Computed values

[r²SCAN + T-matrix and Boltzmann transport] ZnInGaO4 (R3m), As on Zn's site, ordered model, charge +3, no free-carrier scattering, 1e20 defects/cm³, averaged over directions (remark: this method missed its lab check on dopants that give free carriers; the real, disordered material conducts heat much less well): phonon thermal conductivity at 300 K with the defect's mass mismatch but unchanged force constants = 24.6 W/(m K)
[PBEsol (partly with r²SCAN force constants) + T-matrix and Boltzmann transport] zinc-blende GaP, C atom occupying a Ga lattice site, charge -1, C relaxed off the site, no free-carrier scattering, 1e20 defects/cm³ (remark: the same calculation in r2SCAN missed its lab check on dopants that give free carriers; from a small supercell, whose images affect the defect strongly): phonon thermal conductivity at 300 K with the defect's mass mismatch but unchanged force constants = 65.4 W/(m K)
[HSE06 (partly with r²SCAN force constants) + T-matrix and Boltzmann transport] wurtzite ZnO (#186), vanadium atom occupying a Zn lattice site, charge +3, no free-carrier scattering, 1e20 defects/cm³, averaged over directions (remark: the same calculation in r2SCAN missed its lab check on dopants that give free carriers): phonon thermal conductivity at 300 K with the defect's mass mismatch but unchanged force constants = 53.3 W/(m K)
[r²SCAN + T-matrix and Boltzmann transport] α-Ga2O3, N atom occupying an O lattice site, charge -1, no free-carrier scattering, 1e20 defects/cm³, averaged over directions (remark: this method missed its lab check on dopants that give free carriers; the defect's scattering is probably a little low): lattice thermal conductivity at 300 K with defect scattering from force-constant changes only = 16.0 W/(m K)
[PBEsol (partly with r²SCAN force constants) + T-matrix and Boltzmann transport] 4H-SiC, Ga atom occupying a Si lattice site, 4H polytype, hexagonal (h) Si site, charge -1, no free-carrier scattering, 1e20 defects/cm³, averaged over directions (remark: the same calculation in r2SCAN missed its lab check on dopants that give free carriers; from a small supercell, whose images affect the defect strongly): phonon thermal conductivity at 300 K with the defect's mass mismatch but unchanged force constants = 228 W/(m K)
[r²SCAN + T-matrix and Boltzmann transport] bixbyite In2O3 (Ia-3), Ca on In's site, C2-symmetric In site, charge -1, no free-carrier scattering, 1e20 defects/cm³ (remark: this method missed its lab check on dopants that give free carriers; the defect's scattering is probably a little low): lattice thermal conductivity at 300 K with defect scattering from force-constant changes only = 13.0 W/(m K)
[r²SCAN + T-matrix and Boltzmann transport] zinc-blende GeSi (F-43m), Ni on Ge's site, ordered model, neutral, 1e20 defects/cm³ (remark: this method missed its lab check; rough, as its electronic state depends on the k-points; the real, disordered material conducts heat much less well): κ_lat at 300 K with boundary scattering (L = 20 nm) = 7.15 W/(m K), κ_lat at 300 K with boundary scattering (L = 100 nm) = 13.1 W/(m K), κ_lat at 300 K with boundary scattering (L = 1000 nm) = 18.1 W/(m K)
[PBEsol (partly with r²SCAN force constants) + T-matrix and Boltzmann transport] diamond-cubic Ge (Fd-3m), Te on Ge's site, charge +2, no free-carrier scattering, 1e20 defects/cm³ (remark: the same calculation in r2SCAN missed its lab check on dopants that give free carriers; from a small supercell, whose images affect the defect strongly; the host's gap nearly or wholly closes in this functional): κ_lat at 300 K with boundary scattering (L = 20 nm) = 6.17 W/(m K), κ_lat at 300 K with boundary scattering (L = 100 nm) = 11.9 W/(m K), κ_lat at 300 K with boundary scattering (L = 1000 nm) = 20.8 W/(m K)
[HSE06 (partly with r²SCAN force constants) + T-matrix and Boltzmann transport] corundum (Al2O3), Zn atom occupying an Al lattice site, charge -1, no free-carrier scattering, 1e20 defects/cm³ (remark: the same calculation in r2SCAN missed its lab check on dopants that give free carriers; the defect's scattering is probably a little low): κ_lat perpendicular to c at 300 K = 29.8 W/(m K), phonon thermal conductivity parallel to the c-axis at T = 300 K = 31.0 W/(m K)
[HSE06 (partly with r²SCAN force constants) + T-matrix and Boltzmann transport] cubic GaAs, Zn atom occupying a Ga lattice site, charge -1, no free-carrier scattering, 1e20 defects/cm³ (remark: the same calculation in r2SCAN missed its lab check on dopants that give free carriers; the change in the bonds probably reaches beyond the atoms calculated): phonon thermal conductivity at 300 K with the defect's mass mismatch but unchanged force constants = 46.1 W/(m K)
[HSE06 (partly with r²SCAN force constants) + T-matrix and Boltzmann transport] wurtzite AlN (P63mc), Si on Al's site, charge +1, no free-carrier scattering, 1e20 defects/cm³, averaged over directions (remark: the same calculation in r2SCAN missed its lab check on dopants that give free carriers): phonon thermal conductivity at 300 K with the defect's mass mismatch but unchanged force constants = 340 W/(m K)
[PBEsol (partly with r²SCAN force constants) + T-matrix and Boltzmann transport] beta-Si3N4, Ge atom occupying a Si lattice site, charge -2, Ge relaxed off the site, like an interstitial beside a vacancy, no free-carrier scattering, 1e20 defects/cm³ (remark: the same calculation in r2SCAN missed its lab check on dopants that give free carriers; the defect's scattering is probably a little low; may not be converged in the phonon mesh; this method makes the pure crystal's conductivity far too high): κ_lat perpendicular to c at 300 K = 52.2 W/(m K), phonon thermal conductivity parallel to the c-axis at T = 300 K = 91.5 W/(m K)
[PBEsol (partly with r²SCAN force constants) + T-matrix and Boltzmann transport] MgO (#225), Fe interstitial, charge +2, 4 unpaired electrons, no free-carrier scattering (remark: the same calculation in r2SCAN missed its lab check on dopants that give free carriers; the defect's scattering is probably a little low; leaves out scattering by the defect's spin or reorientation): κ_lat(300 K) at a defect concentration of 1×10¹⁷ cm⁻³ = 54.2 W/(m K), phonon thermal conductivity at 300 K and a defect density of 1 × 10¹⁸ cm⁻³ = 53.7 W/(m K), lattice thermal conductivity at 300 K for a defect concentration of 1 × 10¹⁹ cm⁻³ = 49.5 W/(m K), κ_ph (T = 300 K, N_def = 1 × 10²⁰ cm⁻³) = 31.1 W/(m K), lattice thermal conductivity κ_L (300 K, 1e21 defects/cm³) = 11.0 W/(m K)
[HSE06 (partly with r²SCAN force constants) + T-matrix and Boltzmann transport] diamond cubic Si (Fd-3m), interstitial Fe, neutral, 2 unpaired electrons (remark: the same calculation in r2SCAN missed its lab check; leaves out scattering by the defect's spin or reorientation; from a small supercell, whose images affect the defect strongly): κ_lat(300 K) at a defect concentration of 1×10¹⁷ cm⁻³ = 174 W/(m K), phonon thermal conductivity at 300 K and a defect density of 1 × 10¹⁸ cm⁻³ = 171 W/(m K), lattice thermal conductivity at 300 K for a defect concentration of 1 × 10¹⁹ cm⁻³ = 153 W/(m K), κ_ph (T = 300 K, N_def = 1 × 10²⁰ cm⁻³) = 96.7 W/(m K), lattice thermal conductivity κ_L (300 K, 1e21 defects/cm³) = 40.4 W/(m K)
[r²SCAN + T-matrix and Boltzmann transport] monoclinic HfO2, Si atom occupying a Hf lattice site, charge -2, no free-carrier scattering, 1e20 defects/cm³, axes a < b < c (remark: this method missed its lab check on dopants that give free carriers; the defect's scattering is probably a little low; the host's anharmonic force constants fit less well than usual): κ_L along a at 300 K = 10.8 W/(m K), lattice thermal conductivity along the b axis at 300 K = 11.9 W/(m K), κ_ph (⊥ ab, T = 300 K) = 9.17 W/(m K)
[PBEsol (partly with r²SCAN force constants) + T-matrix and Boltzmann transport] cubic ZnSe, Be atom occupying a Zn lattice site, neutral, 1e20 defects/cm³ (remark: the same calculation in r2SCAN missed its lab check; a lower structure may have been missed; this charge state may not be the stable one): phonon thermal conductivity at 300 K with the defect's mass mismatch but unchanged force constants = 16.6 W/(m K), lattice thermal conductivity at 300 K with defect scattering from force-constant changes only = 17.0 W/(m K)
[r²SCAN + T-matrix and Boltzmann transport] wurtzite BeO (#186), In atom occupying a Be lattice site, charge +1, no free-carrier scattering, 1e20 defects/cm³ (remark: this method missed its lab check on dopants that give free carriers; the defect's scattering is probably a little low): κ_lat perpendicular to c at 300 K = 142 W/(m K), phonon thermal conductivity parallel to the c-axis at T = 300 K = 150 W/(m K)
[HSE06 (partly with r²SCAN force constants) + T-matrix and Boltzmann transport] hexagonal GaN, Cr atom occupying a Ga lattice site, charge +1, 2 unpaired electrons, no free-carrier scattering, 1e20 defects/cm³ (remark: the same calculation in r2SCAN missed its lab check on dopants that give free carriers; the defect's scattering is probably a little low; leaves out scattering by the defect's spin or reorientation; the change in the bonds probably reaches beyond the atoms calculated; from a small supercell, whose images affect the defect strongly): κ_lat perpendicular to c at 300 K = 194 W/(m K), phonon thermal conductivity parallel to the c-axis at T = 300 K = 185 W/(m K)
[PBEsol (partly with r²SCAN force constants) + T-matrix and Boltzmann transport] zinc-blende BP (#216), F atom occupying a P lattice site, charge +1, 1 unpaired electron, F relaxed off the site, no free-carrier scattering (remark: the same calculation in r2SCAN missed its lab check on dopants that give free carriers; leaves out scattering by the defect's spin or reorientation; from a small supercell, whose images affect the defect strongly): κ_lat(300 K) at a defect concentration of 1×10¹⁷ cm⁻³ = 490 W/(m K), phonon thermal conductivity at 300 K and a defect density of 1 × 10¹⁸ cm⁻³ = 454 W/(m K), lattice thermal conductivity at 300 K for a defect concentration of 1 × 10¹⁹ cm⁻³ = 312 W/(m K), κ_ph (T = 300 K, N_def = 1 × 10²⁰ cm⁻³) = 128 W/(m K)
[r²SCAN + T-matrix and Boltzmann transport] zinc-blende AlAs (F-43m), C on Al's site, neutral, 1 unpaired electron, 1e20 defects/cm³ (remark: this method missed its lab check; leaves out scattering by the defect's spin or reorientation; the change in the bonds probably reaches beyond the atoms calculated): phonon thermal conductivity at 300 K with the defect's mass mismatch but unchanged force constants = 91.2 W/(m K), lattice thermal conductivity at 300 K with defect scattering from force-constant changes only = 53.2 W/(m K)
[r²SCAN + T-matrix and Boltzmann transport] zinc-blende InP (F-43m), Mn on In's site, charge -1, 5 unpaired electrons, no free-carrier scattering (remark: this method missed its lab check on dopants that give free carriers; the defect's scattering is probably a little low; leaves out scattering by the defect's spin or reorientation; the change in the bonds probably reaches beyond the atoms calculated): κ_lat(300 K) at a defect concentration of 1×10¹⁷ cm⁻³ = 64.1 W/(m K), phonon thermal conductivity at 300 K and a defect density of 1 × 10¹⁸ cm⁻³ = 63.5 W/(m K), lattice thermal conductivity at 300 K for a defect concentration of 1 × 10¹⁹ cm⁻³ = 58.0 W/(m K), κ_ph (T = 300 K, N_def = 1 × 10²⁰ cm⁻³) = 36.5 W/(m K), lattice thermal conductivity κ_L (300 K, 1e21 defects/cm³) = 15.3 W/(m K)
[HSE06 (partly with r²SCAN force constants) + T-matrix and Boltzmann transport] BN (F-43m), Y on B's site, neutral, 1e20 defects/cm³ (remark: the same calculation in r2SCAN missed its lab check; from a small supercell, whose images affect the defect strongly): κ_lat at 300 K with boundary scattering (L = 20 nm) = 55.2 W/(m K), κ_lat at 300 K with boundary scattering (L = 100 nm) = 128 W/(m K), κ_lat at 300 K with boundary scattering (L = 1000 nm) = 204 W/(m K)
[r²SCAN + T-matrix and Boltzmann transport] rutile SnO2 (P42/mnm), N on O's site, neutral, 1 unpaired electron, 1e20 defects/cm³ (remark: this method missed its lab check; leaves out scattering by the defect's spin or reorientation): κ_lat perpendicular to c at 300 K = 39.4 W/(m K), phonon thermal conductivity parallel to the c-axis at T = 300 K = 58.0 W/(m K)